formula & symmetry & case & functional & theoretical band gap [eV] & lab value \\
\hline
AlAs2Ga3P2 & P3m1 & - & HSE06 & 1.87 & - \\
I2O6RbTl & Pm & - & PBEsol & 2.22 & - \\
HgS2Sn & P3m1 & +1% uniaxial deformation along [11-20] & B3LYP & 1.15 & - \\
33R-CSi & - & (0001) in-plane biaxial strain of +1.5% & PBEsol & 1.81 & unstrained CSi (33R, R3m): band gap 3.0 eV \\